Within OFR2, Sr2Ag2ZrSe4S (space group Cm) (remark: doubtful: it includes the strain energy of another functional's geometry) is found to have a mixing energy relative to Sr2Ag2ZrS5 and Sr2Ag2ZrSe5 in the C2/m structure of 3.180 meV/atom.
Within DFT-HSE06, Ag2S3Se2Sr2Zr (space group C2/m, No. 12) is found to have a mixing energy relative to Sr2Ag2ZrS5 and Sr2Ag2ZrSe5 in the C2/m structure of 10.21 meV/atom.